Calculations on a short-circuited Mo(110)/Hf0.5Zr0.5O2(001)/Mo(110) capacitor with a polar Pca2_1 film (8 cation planes thick, ordered alloy, bcc Mo strained to fit the film, abrupt single-domain model, polarization counted from cubic fluorite, with 1/2 O added and 1/2 H added for each outermost cation at its top interface, at the bottom electrode) with LDA on r2SCAN+rVV10 geometries (remark: the same calculation in r2SCAN+rVV10 missed its lab check; includes any change in the interface's bonding) yield a Δφ_Bn on switching P from pointing toward the electrode to pointing away from it of 0.18 eV.